Computed values

Within r2SCAN, orthorhombic GaScLa [Pnma] is found to have an electrons per atom (filled shells, La 5d) of 2.2, a band centre from the Fermi level (filled shells, La 5d) of -1.44 eV, an electrons per atom (filled shells, La 4f) of 0.1, a band centre from the Fermi level (filled shells, La 4f) of -1.00 eV, an electrons per atom (filled shells, Sc 3d) of 1.6 and a band centre from the Fermi level (filled shells, Sc 3d) of -1.23 eV.

Within r2SCAN, monoclinic UAc2Sr3N6 [C2/m] is found to have an electrons per atom (filled shells, Ac 6d) of 1.5, a band centre from the valence band top (filled shells, Ac 6d) of -1.97 eV, an electrons per atom (filled shells, Ac 5f) of 0.5, a band centre from the valence band top (filled shells, Ac 5f) of -2.18 eV, an electrons per atom (filled shells, U 6d) of 2.2 and a band centre from the valence band top (filled shells, U 6d) of -2.32 eV.

monoclinic Ac3ONSe2 [C2/m] was studied in r2SCAN+rVV10, where its electrons per atom (filled shells, N 2p) equals 3.8, its band centre from the valence band top (filled shells, N 2p) equals -0.72 eV, its electrons per atom (filled shells, Se 4p) equals 4.5 and its band centre from the valence band top (filled shells, Se 4p) equals -1.81 eV.

Within r2SCAN, La3Pd9PtB2 [P-3m1] is found to have an electrons per atom (filled shells, Pt 5d) of 9.1, a band centre from the Fermi level (filled shells, Pt 5d) of -2.90 eV, an electrons per atom (filled shells, B 2p) of 2.4 and a band centre from the Fermi level (filled shells, B 2p) of -4.57 eV.

monoclinic Sn3Ag2I8 [C2/m] was studied in r2SCAN+rVV10, where its electrons per atom (filled shells, Ag 4d) equals 9.9, its band centre from the valence band top (filled shells, Ag 4d) equals -3.43 eV, its electrons per atom (filled shells, Sn 5s) equals 2.0, its band centre from the valence band top (filled shells, Sn 5s) equals -5.52 eV, its electrons per atom (filled shells, Sn 5p) equals 1.7 and its electrons per atom (filled shells, I 5p) equals 5.3.

Within r2SCAN+rVV10, rhombohedral Zr2NaAsTe2 [R-3m] is found to have an electrons per atom (filled shells, Te 5s) of 1.7, a band centre from the Fermi level (filled shells, Te 5s) of -11.63 eV, an electrons per atom (filled shells, Te 5p) of 4.7 and a band centre from the Fermi level (filled shells, Te 5p) of -3.24 eV.

tetragonal In3Ag4MgSr2 [P-4m2] was studied in r2SCAN, where its electrons per atom (filled shells, Ag 4d) equals 9.8, its band centre from the Fermi level (filled shells, Ag 4d) equals -5.10 eV, its electrons per atom (filled shells, In 5s) equals 1.5, its band centre from the Fermi level (filled shells, In 5s) equals -5.54 eV, its electrons per atom (filled shells, In 5p) equals 2.8 and its band centre from the Fermi level (filled shells, In 5p) equals -2.03 eV.

Within r2SCAN+rVV10, monoclinic C2H5Cl [P21/c] is found to have an electrons per atom (filled shells, C 2p) of 3.3, an electrons per atom (filled shells, H 1s) of 0.7, a band centre from the valence band top (filled shells, H 1s) of -3.92 eV, an electrons per atom (filled shells, Cl 3p) of 5.2 and a band centre from the valence band top (filled shells, Cl 3p) of -1.29 eV.

tetragonal Ru2LaBaGe2 [P4mm] was studied in r2SCAN, where its electrons per atom (filled shells, Ba 5p) equals 5.9, its band centre from the Fermi level (filled shells, Ba 5p) equals -13.97 eV, its electrons per atom (filled shells, La 5d) equals 2.2, its band centre from the Fermi level (filled shells, La 5d) equals -2.34 eV, its electrons per atom (filled shells, La 4f) equals 0.2 and its band centre from the Fermi level (filled shells, La 4f) equals -1.92 eV.

Within r2SCAN+rVV10, orthorhombic FeLiNa2N2 [Ibam] is found to have an electrons per atom (filled shells, Fe 3d) of 6.2, a band centre from the Fermi level (filled shells, Fe 3d) of -3.78 eV, an electrons per atom (filled shells, N 2p) of 4.4 and a band centre from the Fermi level (filled shells, N 2p) of -3.65 eV.

Rb2Cu2GeCl6 [C2/m] was studied in r2SCAN+rVV10, where its electrons per atom (filled shells, Rb 4p) equals 6.0, its band centre from the valence band top (filled shells, Rb 4p) equals -10.76 eV, its electrons per atom (filled shells, Cu 3d) equals 9.8, its band centre from the valence band top (filled shells, Cu 3d) equals -1.10 eV, its electrons per atom (filled shells, Ge 4s) equals 1.9 and its band centre from the valence band top (filled shells, Ge 4s) equals -6.72 eV.

Within r2SCAN, YbNb(BO3)2 [R-3] is found to have an electrons per atom (filled shells, B 2p) of 1.0, a band centre from the Fermi level (filled shells, B 2p) of -8.15 eV, an electrons per atom (filled shells, O 2p) of 4.9 and a band centre from the Fermi level (filled shells, O 2p) of -6.46 eV.

Y2Zn2InAl [Cm] was studied in r2SCAN, where its electrons per atom (filled shells, Y 4d) equals 2.4, its band centre from the Fermi level (filled shells, Y 4d) equals -2.00 eV, its electrons per atom (filled shells, Zn 3d) equals 9.9, its band centre from the Fermi level (filled shells, Zn 3d) equals -7.43 eV, its electrons per atom (filled shells, In 5s) equals 1.2 and its band centre from the Fermi level (filled shells, In 5s) equals -6.12 eV.

Within r2SCAN+rVV10, triclinic C20H20Cl4CuN14 [P-1] is found to have an electrons per atom (filled shells, Cu 3d) of 9.3, a band centre from the valence band top (filled shells, Cu 3d) of -2.25 eV, an electrons per atom (filled shells, C 2p) of 2.6, a band centre from the valence band top (filled shells, C 2p) of -5.64 eV, an electrons per atom (filled shells, N 2p) of 3.3 and a band centre from the valence band top (filled shells, N 2p) of -4.77 eV.

TiPt3Ga [C2/c] was studied in r2SCAN, where its electrons per atom (filled shells, Ga 4p) equals 2.5 and its band centre from the Fermi level (filled shells, Ga 4p) equals -4.41 eV.

tetragonal Zn4Au4Mg5 [I4/m] was studied in r2SCAN, where its electrons per atom (filled shells, Au 5d) equals 9.8, its band centre from the Fermi level (filled shells, Au 5d) equals -5.37 eV, its electrons per atom (filled shells, Zn 3d) equals 10 and its band centre from the Fermi level (filled shells, Zn 3d) equals -7.89 eV.

Within r2SCAN, monoclinic WSiO5 [C2/c] is found to have an electrons per atom (filled shells, W 5d) of 3.0, a band centre from the valence band top (filled shells, W 5d) of -4.50 eV, an electrons per atom (filled shells, Si 3p) of 0.8, a band centre from the valence band top (filled shells, Si 3p) of -4.30 eV, an electrons per atom (filled shells, O 2p) of 5.0 and a band centre from the valence band top (filled shells, O 2p) of -2.67 eV.

orthorhombic PtCaP2O7 [Imma] was studied in r2SCAN, where its electrons per atom (filled shells, Pt 5d) equals 8.4, its band centre from the valence band top (filled shells, Pt 5d) equals -3.55 eV, its electrons per atom (filled shells, P 3p) equals 1.0, its band centre from the valence band top (filled shells, P 3p) equals -8.40 eV, its electrons per atom (filled shells, O 2p) equals 4.9 and its band centre from the valence band top (filled shells, O 2p) equals -6.25 eV.

tetragonal Pt4MnSc3 [P4/mmm] was studied in r2SCAN, where its electrons per atom (filled shells, Sc 3d) equals 1.8, its band centre from the Fermi level (filled shells, Sc 3d) equals -3.10 eV, its electrons per atom (filled shells, Mn 3d) equals 5.4, its band centre from the Fermi level (filled shells, Mn 3d) equals -3.56 eV, its electrons per atom (filled shells, Pt 5d) equals 9.1 and its band centre from the Fermi level (filled shells, Pt 5d) equals -3.76 eV.

Within r2SCAN, CrCoNi2 [I-4m2] is found to have an electrons per atom (filled shells, Cr 3d) of 5.1, a band centre from the Fermi level (filled shells, Cr 3d) of -2.54 eV, an electrons per atom (filled shells, Co 3d) of 7.8, a band centre from the Fermi level (filled shells, Co 3d) of -2.56 eV, an electrons per atom (filled shells, Ni 3d) of 8.8 and a band centre from the Fermi level (filled shells, Ni 3d) of -2.24 eV.

Within r2SCAN, orthorhombic Sn4Pd2Y [Pnma] is found to have an electrons per atom (filled shells, Sn 5p) of 2.6 and a band centre from the Fermi level (filled shells, Sn 5p) of -3.55 eV.

rhombohedral UPbSr2S6 [R3] was studied in r2SCAN+rVV10, where its electrons per atom (filled shells, Pb 6s) equals 1.9, its band centre from the valence band top (filled shells, Pb 6s) equals -6.82 eV, its electrons per atom (filled shells, Pb 6p) equals 1.6, its electrons per atom (filled shells, U 6d) equals 2.9, its electrons per atom (filled shells, U 5f) equals 2.8 and its band centre from the valence band top (filled shells, U 5f) equals -1.59 eV.

orthorhombic PbTl2NaBr5 [Cmc21] was studied in r2SCAN+rVV10, where its electrons per atom (filled shells, Br 4p) equals 5.4 and its band centre from the valence band top (filled shells, Br 4p) equals -1.63 eV.

Within r2SCAN, tetragonal Pd2OF2 [I41/amd] is found to have an electrons per atom (filled shells, Pd 4d) of 8.5, a band centre from the valence band top (filled shells, Pd 4d) of -1.60 eV, an electrons per atom (filled shells, O 2p) of 4.8, a band centre from the valence band top (filled shells, O 2p) of -5.21 eV, an electrons per atom (filled shells, F 2p) of 5.6 and a band centre from the valence band top (filled shells, F 2p) of -4.52 eV.

Within r2SCAN, monoclinic Al2In3La2 [C2/m] is found to have an electrons per atom (filled shells, In 5p) of 2.0, a band centre from the Fermi level (filled shells, In 5p) of -2.72 eV, an electrons per atom (filled shells, Al 3p) of 2.0 and a band centre from the Fermi level (filled shells, Al 3p) of -2.56 eV.

Within r2SCAN, Nb6AlTe [Pm-3] is found to have an electrons per atom (filled shells, Nb 4d) of 4.4, a band centre from the Fermi level (filled shells, Nb 4d) of -1.77 eV, an electrons per atom (filled shells, Al 3p) of 2.3, a band centre from the Fermi level (filled shells, Al 3p) of -2.29 eV, an electrons per atom (filled shells, Te 5s) of 1.5 and a band centre from the Fermi level (filled shells, Te 5s) of -13.29 eV.

monoclinic Pd2Ni2V3As4 [Pm] was studied in r2SCAN, where its electrons per atom (filled shells, V 3d) equals 3.9, its band centre from the Fermi level (filled shells, V 3d) equals -1.89 eV, its electrons per atom (filled shells, Ni 3d) equals 8.8, its band centre from the Fermi level (filled shells, Ni 3d) equals -2.56 eV, its electrons per atom (filled shells, Pd 4d) equals 9.1 and its band centre from the Fermi level (filled shells, Pd 4d) equals -3.95 eV.

tetragonal Ga2NiMgBa [P4/mmm] was studied in r2SCAN, where its electrons per atom (filled shells, Ga 4p) equals 2.6 and its band centre from the Fermi level (filled shells, Ga 4p) equals -2.49 eV.

tetragonal ZnPd4Ca2Sb3 [P-4m2] was studied in r2SCAN, where its electrons per atom (filled shells, Sb 5p) equals 3.9 and its band centre from the Fermi level (filled shells, Sb 5p) equals -3.42 eV.

Within r2SCAN+rVV10, orthorhombic SnLa4SbN [Cmcm] is found to have an electrons per atom (filled shells, Sn 5p) of 3.1, a band centre from the Fermi level (filled shells, Sn 5p) of -1.59 eV, an electrons per atom (filled shells, Sb 5s) of 1.5, a band centre from the Fermi level (filled shells, Sb 5s) of -9.41 eV, an electrons per atom (filled shells, Sb 5p) of 3.7 and a band centre from the Fermi level (filled shells, Sb 5p) of -2.67 eV.

Within r2SCAN+rVV10, triclinic C19H16N2O2S [P-1] is found to have an electrons per atom (filled shells, N 2p) of 3.3, a band centre from the valence band top (filled shells, N 2p) of -5.38 eV, an electrons per atom (filled shells, S 3p) of 3.9 and a band centre from the valence band top (filled shells, S 3p) of -4.03 eV.

Y4As3P [Cmmm] was studied in r2SCAN, where its electrons per atom (filled shells, Y 4d) equals 1.9, its electrons per atom (filled shells, As 4s) equals 1.5, its band centre from the Fermi level (filled shells, As 4s) equals -10.33 eV, its electrons per atom (filled shells, As 4p) equals 4.0, its band centre from the Fermi level (filled shells, As 4p) equals -2.23 eV and its electrons per atom (filled shells, P 3p) equals 4.0.